With PET-OMAD-S (machine-learned potential), we obtain for Ti2GaGe3 [Amm2] (+0.8% biaxial strain in the (001) plane) a mean atomic volume of 15.7 Å³/atom. Calculations on Ga2BNP2 [Cm] with DFT (LDA) yield a mean atomic volume of 13.8 Å³/atom. With DFT-PBEsol, we obtain for Pt4Cu3 [R3] a mean atomic volume of 13.6 Å³/atom. With DFT-r2SCAN, we obtain for AgNi2Cu3 [P6/mmm, no. 191] a mean atomic volume of 12.9 Å³/atom.